Computed values

crystal & space group & system & functional & remark & result \\
\hline
rhombohedral LaAlO3 & R-3c & C migration by the interstitial mechanism, path: the lowest for long-range travel within one plane, charge +4 & DFT (r2SCAN) & rough, as the host's stress is far from linear; a rival form or path lies close; depends on the cell's size; not checked against measurements & lowest eigenvalue of the saddle-point elastic dipole tensor relative to the orientation-averaged ground state (positive for lattice expansion) -10.4 eV; intermediate principal component of the activation elastic dipole, saddle point minus orientation-averaged ground state (positive if it expands the crystal) 1.9 eV; largest principal value of the saddle-point elastic dipole tensor relative to the orientationally averaged ground-state dipole tensor (positive for lattice expansion) 23.4 eV \\
surface reaction MoOBr2(a) → MoOBr(a) + Br(a) on the Si termination of hexagonal MoSi2(10-11) & - & - & r2SCAN+rVV10//rev-vdW-DF2 & this method puts whole depositions too far uphill; the surface itself rearranges & surface reaction energy ΔE, each adsorbate in its own cell -0.13 eV \\
MoCl5 adsorbed on Mo(110) with an Cl precoverage of 5.3 nm⁻² & - & A = 1.12 nm² & r2SCAN+rVV10//rev-vdW-DF2 & the same calculation in rev-vdW-DF2 missed its lab check on clean surfaces; the layer rearranges into a higher form than its reference, and a lower one may exist; it may split as it lands; an adsorbed state may be short-lived & shift in adsorption energy vs. the clean surface (positive if weaker) 1.83 eV \\
amorphous SiO2 with 4.1 OH/nm² & - & reaction O-H* + HfI4 → O-HfI3* + HI, 1.45 nm² supercell, gas pressure 10 Pa & transition-state theory on r2SCAN+rVV10 & this method missed its lab check on sticking probabilities; one patch of a glass that a learned potential made; the adsorbed and transition states count from slightly different forms of the surface; the slab has a lower form & lg(r_net / s⁻¹) per site, competing pathways excluded, T = 150 °C 4.0; lg(r_net / s⁻¹) per site, competing pathways excluded, T = 250 °C 3.9; lg(r_net / s⁻¹) per site, competing pathways excluded, T = 350 °C 3.9; lg(r_net / s⁻¹) per site, competing pathways excluded, T = 450 °C 3.8 \\
amorphous In-Ga-Zn oxide (In:Ga:Zn = 1:1:2) & - & O atom (neighbours Ga at 1.92 Å (which has 6 O), In at 2.01 Å (5 O), In at 2.28 Å (6 O); 2.87 Å from the defect) at an O vacancy holding one H (charge +1; as H on metal; the missing O was bonded to 1 In, 1 Ga and 2 Zn; nearest metals Zn at 1.9 Å, Zn at 1.9 Å, In at 2.3 Å, Ga at 2.9 Å and Ga at 3.6 Å) & DFT (r2SCAN) & such values missed their lab check; a learned potential made the glass & C_Q (e²qQ/h) of ¹⁷O -5.06 MHz; asymmetry parameter η of the electric field gradient tensor 0.85 \\
a-InGaZnO (In:Ga:Zn = 4:1:1) & - & O atom (bonded to 3 In; 2.66 Å from the defect) at an O vacancy (charge 0; the missing O was bonded to 3 In and 1 Zn; nearest metals In at 1.7 Å, In at 2.1 Å, Zn at 2.3 Å, In at 2.4 Å and Zn at 3.3 Å) & DFT (r2SCAN) & not checked against measurements; a learned potential made the glass; it may ionize in a larger cell; with the core hole its sign may differ & initial-state O 1s binding energy relative to the average for oxygen in the defect-free film 0.37 eV; O 1s binding energy shift in the initial-state approximation, relative to the same atom without the defect 0.26 eV \\
amorphous In-Ga-Zn oxide (In:Ga:Zn = 1:3:2) & - & O atom (neighbours Ga at 1.84 Å (which has 4 O), Ga at 1.86 Å (4 O), In at 2.16 Å (6 O)), defect-free, quenched sample 4, 1 eV broadening, energy scale calibrated to ZnO's measured peak & r2SCAN with a full core hole & such values missed their lab check; a learned potential made the glass & photon energy at which the O K-edge absorption cross section first reaches 0.25 Mb 532.21 eV; centroid energy of the O K-edge absorption spectrum between 528 and 548 eV 539.04 eV; energy of the 1st of 4 peaks in the oxygen K-edge X-ray absorption spectrum 533.9 eV; photon energy of O K-edge absorption peak 2 of 4 538.8 eV; photon energy at the 3rd of 4 O K-edge absorption maxima 542.1 eV; oxygen K-edge absorption peak energy (4th of 4 peaks) 547.0 eV \\
fcc Ir & Fm-3m & substitutional Pd & DFT (PBEsol) & this method missed its lab check & V_rel 0.4 Å3; biaxial strain coefficient of the formation energy, (111) plane, tensile strain positive -13 meV/%; strain derivative of the defect formation energy under uniaxial tension along [100] -4 meV/% \\
amorphous-phase InGaZnO4 & - & In atom (bonded to 5 O; to 6 O without the defect; 3.44 Å from the defect) at interstitial H (charge -1; as H on metal; nearest metals In at 1.8 Å, In at 1.8 Å, Ga at 2.7 Å, Ga at 3.1 Å and In at 3.2 Å) & LAK on r2SCAN geometries & such values missed their lab check, which had only other elements; a learned potential made the glass; usually not the lowest form at this charge & QCC C_Q for In-115 142 MHz \\
pristine RuAl (110) facet & - & Cl atom (in ClSi; bonded to Si) of reacted SiCl2 (split into ClSi (on Al and Ru) and Cl (on Al and Ru)), surface concentration Γ = 1.00 nm⁻² & r2SCAN ΔSCF on r2SCAN+rVV10 geometries & not checked against measurements; other products may be lower & ΔBE(Cl 2p3/2) vs. Cl bonded to Si in SiCl2(g) (adsorbate-free surface work function Φ added) -2.41 eV; Cl 2p3/2 XPS shift due to initial-state effects, relative to Si-bound Cl in SiCl2 vapor, after adding the work function of the surface without adsorbate 0.00 eV; final-state component ΔE_final of the Cl 2p3/2 shift from Cl bonded to Si in SiCl2 gas, after addition of the work function of the surface without adsorbate -2.41 eV \\
bond scission of adsorbed CH2CN that gives CHCN* and H* on copper (111) & - & - & rev-vdW-DF2 & not checked against measurements & surface reaction energy ΔE, each adsorbate in its own cell 0.57 eV \\
dissociation of adsorbed AlH(CH3)2Cl into adsorbed AlH(CH3)2 and an adsorbed Cl atom on Al-terminated γ-TiAl(110) & - & - & r2SCAN+rVV10//rev-vdW-DF2 & this method puts whole depositions too far uphill; a bond is so stretched that an adsorbate may be little more than its pieces; the slab's lower magnetic state isn't used & surface reaction energy ΔE, each adsorbate in its own cell 0.24 eV \\
In2O3 (space group Ia-3) with 6.25% of the In atoms replaced by W (1.9×10²¹ cm⁻³) & - & periodically repeated neutral dopants, site with 6 O neighbors and point symmetry 2, r2SCAN lattice constants of the pristine host, no SOC & LAK on r2SCAN geometries & the same calculation in HSE06 missed its lab check; another form is close in energy, and other methods may prefer it & calculated bandgap shift upon doping, measured between the host-like band edges 0.170 eV \\
F/TiN(100) with 22.4 F atoms nm⁻² adsorbed on the originally clean surface & - & reaction F(g) → F(surface), cell area 0.71 nm² & r2SCAN+rVV10 & not checked against measurements; a rebuilt layer, which a real surface needn't reach; the slab may be too thin & ΔEr averaged over coverage from 0 to this value -4.88 eV \\
the gas-phase ligand exchange AlF3 + AlH(CH3)2 → AlHF2 + Al(CH3)2F & - & - & r2SCAN-D4//ωB97X-D3(BJ) & not checked against measurements & enthalpy of reaction at 298 K -30.3 kJ mol⁻¹ \\
BHN(C(CH3)(NCH3))(CH3)* → BN(C(CH3)(NCH3))(CH3)* + H* on the Ni(111) surface & - & - & harmonic transition-state theory on r2SCAN+rVV10//rev-vdW-DF2 & the same calculation in rev-vdW-DF2 missed its lab check on barriers & log10(kf/s⁻¹) at 200 °C 12.6; log10(kf/s⁻¹) at 300 °C 12.8; log10(kf/s⁻¹) at 400 °C 12.9; lg(k_rev/s⁻¹) at 300 °C, site-normalised, unit coverages 9.3 \\
slab model of the tetragonal Hf0.5Zr0.5O2 (100) surface (P42/nmc, free-standing, 8 cation layers) & - & indexed using lattice parameters 3.6, 3.6 and 5.2 Å, alternating planes of hafnium and zirconium, uptake of 1 H2O per 37 Å² cell on each face & r2SCAN+rVV10 & not checked against measurements; it may have no barrier to the lower form; sensitive to the arrangement of H; only metastable & mean QTAIM charge of the cations in cation plane 7 from the surface with the higher vacuum level 2.68 e; mean QTAIM charge of the cations in cation plane 8 from the surface with the higher vacuum level 2.63 e \\
gas-phase dissociative electron attachment e⁻ + SiMe3(NC4H8) → SiMe2(NC4H8)⁻ + CH3 & - & ligand: pyrrolidino & r2SCAN-D4//ωB97X-D3(BJ) & not checked against measurements & thermodynamic threshold energy at 0 K 2.86 eV \\
amorphous Ga-Zn oxide (Ga:Zn = 1:2) & - & O atom (bonded to 4 Zn at 1.93 to 2.27 Å), defect-free, quenched sample 1 & r2SCAN with semicore states & such values missed their lab check; a learned potential made the glass & C_Q (e²qQ/h) of ¹⁷O 5.01 MHz \\
the hcp Ru(0001) / 11 atomic planes of Ta-terminated rock-salt TaN(111) / hcp Ru(0001) junction & - & listed from the bottom up, matched at 4:3:4 surface cells, strained by up to 0.3%, each crystal's close-packed rows turned from the last one's by 30° then 30° & DFT (r2SCAN) & an idealized interface & interface spacing between TaN and the top Ru 2.21 Å; min. N-Ru interatomic distance, TaN/Ru (top interface) 3.63 Å; min. Ta-Ru interatomic distance, TaN/Ru (top interface) 2.45 Å \\
gas-phase dissociative electron attachment e⁻ + BHEt2 → BEt2⁻ + H & - & - & ωB97M-V//ωB97X-D3(BJ) & not checked against measurements & thermodynamic threshold energy at 0 K 4.17 eV \\
elementary step SiCl2N(C(CH3)(NCH3))(CH3)* → SiCl2* + Me-amd* on the silicon-terminated (111) surface of CoSi2 & - & Me-amd: N,N'-dimethylacetamidinate & RPBE//rev-vdW-DF2 & not checked against measurements & surface reaction energy ΔE, each adsorbate in its own cell 0.15 eV \\
[Pd(H2O)4]^2+ + NH2OH <=> [Pd(NH2OH)(H2O)3]^2+ + H2O (aqueous) & - & ligand, in any protonation state: hydroxylamine & ωB97M-V/SMD//B3LYP-D4 with 12 explicit outer waters plus a DLPNO-CCSD(T) correction found without them & the same calculation in ωB97M-V/SMD missed its lab check; the method's mean absolute error on like measurements is 2.3 log units; a structure keeps a stray imaginary mode & common logarithm of the equilibrium binding constant at 25 °C 10.5 \\
Si(100)-(2×1), with one OH and one H on each dimer, and every OH on the same side of the row & - & reaction O-H* + Hf(NEtMe)4 → O-Hf(NEtMe)3* + HNEtMe (first ligand exchange), 1.18 nm² cell & HSE06-D3(BJ)//r2SCAN+rVV10 & r2SCAN+rVV10 missed its lab check on barriers; no saddle was found; the barrier from the intact adsorbed state is unknown & overall energy barrier including desorption (largest rise from any state to a later one) 0.58 eV \\
reaction of MoO2Br2 with HI to form MoO2BrI and HBr in the gas phase & - & - & CCSD(T)//ωB97X-D3(BJ) & the same calculation in ωB97M-V missed its lab check on activation energies; its basis overbinds saddles with such heavy atoms, so the barrier is probably too low & ΔH‡ (298 K, singlet path, vs. separated reactants) 48.6 kJ mol⁻¹ \\
wurtzite AlN & P63mc & Zn on Al's site next to a vacancy of N, in its lowest form at each charge & DFT (r2SCAN) & not checked against measurements & relaxation volume of the defect with charge 0 0.7 Å3; slope of the defect formation energy versus biaxial strain in the (001) plane (tensile positive) for charge state 0 1 meV/%; strain sensitivity of the defect formation energy under [100] uniaxial tensile stress, signed minimum over orientations (q = 0) -10 meV/%; strain derivative of the defect formation energy for uniaxial stress along [100] (tensile strain positive), charge state 0, maximum over defect orientations 5 meV/% \\
anatase TiO2 with 1 Sc for Ti and 1 Sb for Ti in 8 formula units & - & lowest arrangement found, stress-free, space group Cm & r2SCAN+rVV10 & not checked against measurements & mean titanium–ligand distance 1.948 Å; minimum first-shell bond length R_min of Ti 1.895 Å; ECN of Ti 5.9; maximum displacement of titanium atoms from their ideal sites 0.09 Å; mean scandium–ligand distance 2.065 Å; minimum first-shell bond length R_min of Sc 2.026 Å \\
a-InGaZnO (In:Ga:Zn = 5:1:6) & - & In atom (bonded to 5 O; 2.94 Å from the defect) at interstitial H (charge -1; as a hydroxyl; nearest metals In at 2.2 Å, Zn at 2.4 Å, Zn at 2.5 Å, In at 2.5 Å and In at 2.9 Å) & DFT (r2SCAN) & such values missed their lab check, which had only other elements; a learned potential made the glass; metals trap two of the electrons, and in HSE06 such forms are almost never as stable as charge +1; includes a lasting rearrangement of the glass & QCC C_Q for In-115 -119 MHz; asymmetry parameter η of the electric field gradient tensor 0.21 \\
Cu2O(100) with 5.6 bridging OH/nm² (model of native copper oxide) & - & reaction [C4H9O3P]H* + Ru(EtCp)2 → [C4H9O3P]Ru(EtCp)* + EtCpH (Ru(EtCp)2 = bis(ethylcyclopentadienyl)ruthenium) at a full inhibitor layer of butylphosphonic acid (bound by BuPO3H2 + OH* → PC4H10O3* + H2O; 5.6 per nm²), 1.43 nm² supercell, gas pressure 10 Pa & transition-state theory on HSE06-D3(BJ)//r2SCAN+rVV10 & not checked against measurements; a surface atom is drawn up, over an unknown barrier; crowded by its periodic images; from a constrained structure, not a true saddle; with estimated vibrations & activation energy for reaction out of the adsorbed state from the Arrhenius equation at 250 °C 8.53 eV; log10 of the rate constant from the adsorbed state in s⁻¹ at 250 °C -68.2 \\
AlCl(NH2) → Al(NH2) + Cl (gas phase) & - & - & ωB97M-V//ωB97X-D3(BJ) & not checked against measurements & ΔE_diss(0 K) 3.16 eV \\
gaseous SiMeF⁻ & - & doublet, anion of: fluoro(methyl)silicon & ωB97X-D3(BJ) & - & stockholder (Hirshfeld) charge on Si -0.38 e; net Hirshfeld charge on the Me ligand -0.31 e; stockholder (Hirshfeld) charge on F -0.31 e; Hirshfeld spin density on Si 0.84; Hirshfeld spin population on the methyl ligand 0.11; Hirshfeld spin density on F 0.06 \\
monoclinic (P21/c) HfO2 with Mn on 6.25% of the cation sites and compensating vacancies on 3.12% of the O sites & - & stress-free, one quasi-random Hf30Mn2O62 cell & hybrid DFT (HSE06) & - & mean strain-clamped static permittivity, electronic plus ionic 16.6; lowest principal static dielectric constant at constant strain 14.5; second-largest principal static permittivity at constant strain 17.2; greatest principal value of the static relative permittivity tensor at zero strain change 18.1 \\